Calculated properties

compound	space group	functional	theoretical VBM–CBM gap [eV]
tetragonal AgCuHgSiSe4	I-4, tetragonal	GW (G0W0@HSE06)	1.1